First-principles data

SiH3N(CH3)2 adsorbed on Ni/Si-terminated NiSi(111) precovered with 1.9 Me-amd per nm², 1.54 nm² cell, Me-amd: N,N'-dimethylacetamidinate by r²SCAN+rVV10//rev-vdW-DF2 (remark: the same calculation in rev-vdW-DF2 missed its lab check on clean surfaces; the layer rearranges into a higher form than its reference, and a lower one may exist; an adsorbed state may be short-lived; the search may have missed a lower arrangement of the layer) -> ΔE_ads (negative for stable adsorption) -1.17 eV
short-circuited Ru(0001)/Hf0.5Zr0.5O2(111)/Ru(0001) capacitor with a polar Pca2_1 film, 6 cation planes thick, ordered alloy, hcp Ru strained to fit the film, abrupt single-domain model, polarization counted from cubic fluorite, with Sc in place of all the outermost cations and 1/2 O removed for each outermost cation at its top interface, polarized away from the top interface by RPBE on r²SCAN+rVV10 geometries (remark: the same calculation in HSE06 missed its lab check) -> electron injection barrier at the electrode from which the polarization points away 1.97 eV, conduction-band offset from the electrode Fermi level (P toward the interface) 1.77 eV, Schottky barrier for holes Φ_Bp (P away from the contact) 2.13 eV, hole barrier height for polarization directed toward the interface 2.33 eV
gaseous Mn(OH)(hfac)⁺, quintet, cation of: (hexafluoroacetylacetonato)(hydroxo)manganese by ωB97X-D3(BJ) -> Mn partial atomic charge (Hirshfeld) 0.84 e, total Hirshfeld charge on the hydroxido ligand -0.03 e, total Hirshfeld charge on the hfac ligand 0.19 e, Mn Hirshfeld spin population 3.79, Hirshfeld N_α − N_β for the hydroxo ligand 0.09, Hirshfeld spin population of the hexafluoroacetylacetonate ligand 0.12
bixbyite In2O3 in No. 206, Mg-for-In substitution next to a Zr-for-In substitution, charge state 0, on the In site with 6 O neighbors at 2.18 Å and the In site with 6 O neighbors at 2.13–2.23 Å by r²SCAN (remark: such values missed their lab check, which had only other elements) -> In 3d XPS binding energy shift from the pristine host (initial-state approximation, one atom 2.9 Å away from the defect center) 0.00 eV, initial-state In 3d core-level binding-energy shift relative to the perfect crystal, averaged over 2 atoms 4.3 Å from the defect center -0.15 eV, In 3d XPS binding energy shift from the pristine host (initial-state approximation, one atom 4.9 Å away from the defect center) -0.17 eV